Computed values

When Sc_Al substitution at the Σ5 (310)[001] STGB in Cu3Au-type Al$_{3}$Sc (number of solute atoms per unit GB area = 1.89 nm⁻²) is calculated with DFT (r2SCAN), the nearest-neighbour Sc–Al spacing (minimum) is 2.75 Å, the d$_{min}$(Sc-Sc) is 3.16 Å and the Δδ$_{n}$ (normal expansion, relative to clean GB) is 0.09 Å.